Computed values

crystal & symmetry & system & theory & remark & result \\
\hline
rhombohedral Sr$_3$EuSi$_8$ & R32 & - & SevenNet-0 (machine-learned potential) & without LO-TO splitting & top optical phonon 344 cm-1 \\
CdBrI & P-4m2 & on the lattice of HgBrI & PBE+D3(BJ) & - & elastic constant C33 13.95 GPa; elastic constant C44 5.78 GPa \\
hexagonal GaBNP & P$\bar{6}$m2 & - & r2SCAN+D3(BJ) & - & energy of formation -0.15 eV/atom \\
VPt2Se4Te2 & C2/m & - & PET-OMat-S (machine-learned potential) & - & volume 24.0 Å³/atom \\